the aqueous cleavage of the Y-O bond of YCl2(H2O)-OY(OH)2(H2O) (a cluster model of Y2O3) by HCl (3 further explicit waters, etchant at 1 mol/L, its parts already together, a path on which the metal first binds the new group) was studied in ωB97M-V/SMD//B3LYP-D4 (remark: this method missed its lab check; includes the metal's uptake of water; the metal may hold too few waters; forms with a further bridge, which can be much lower, were left out), where its ΔE$_{el}$ of the intermediate vs. separated reactants (scissile bond intact, new non-aqua ligand on the metal) equals -230.0 kJ mol⁻¹ and its electronic energy of TS2 (Y-O bond cleavage) relative to the separated reactants equals -164.6 kJ mol⁻¹.